Computed values

compound; symmetry; system; method; remark; result
t-Hf0.5Zr0.5O2:Er (P42/nmc) with 6.25% Er on the cation sublattice and 1.56% charge-compensating V_O on the O sublattice; -; epitaxially strained to the (111) plane of the polar phase at 0% biaxial strain, in its own lowest-energy orientation, single Hf15Zr15Er2O63 SQS; DFT (r2SCAN); the same calculation in r2SCAN+rVV10 missed its lab check; "tr(ε^S)/3 (static, relative) 45.8; strain-clamped static relative permittivity normal to the film, c axis at about 55° to the normal 42.8; ε_min^S (static, smallest principal value) 20.2; intermediate principal value of the clamped static dielectric tensor 56.6; highest principal static relative permittivity at constant strain 60.6"
disordered RuO2 on Ru(0001) with an OH density of 3.8 nm⁻² (ruthenium native-oxide model); -; reaction O-H* + TiCl4 → O-TiCl3* + HCl, surface cell area 1.57 nm²; rev-vdW-DF2//r2SCAN+rVV10; "r2SCAN+rVV10 missed its lab check on barriers; a structure isn't fully relaxed; its electronic state is in doubt; one patch of a glass that a learned potential made; other bonds change too"; transition-state energy referenced to the reactants at infinite separation -0.66 eV
LaSi2; I41/amd; stoichiometric crystal; RPBE + transition-state theory with r2SCAN vibrations; "the same calculation in r2SCAN missed its lab check on diffusion in compounds; leaves out a mechanism that could be faster; a lower path may exist"; "in-plane (basal) diffusion activation energy Q of Si at 300 °C (net atomic transport, not tracer) 1.14 eV; log10 D of Si (D in cm²/s, net transport, not tracer) at 100 °C, perpendicular to the c axis -17.4; log10 D of Si (D in cm²/s, net transport, not tracer) at 300 °C, perpendicular to the c axis -12.0; log10 D of Si (D in cm²/s, net transport, not tracer) at 400 °C, perpendicular to the c axis -10.6"
hydrogen-terminated Ge(111) surface; -; "reaction Si2H6(g) + H* → Si2H5* + H2(g) (exchange with a surface group; the molecule's Si atom gives one of its own H atoms to the leaving group, and takes the surface's) at a surface Ge atom, 1.25 nm² supercell"; ωB97M-V//r2SCAN+rVV10; not checked against measurements; "barrier height referenced to the adsorbed state 2.22 eV; apparent barrier referenced to separated reactants 1.95 eV; ΔE‡_rev (adsorbed products) 2.40 eV; Ea,overall incl. desorption (largest energy increase from any state to a later one) 2.22 eV"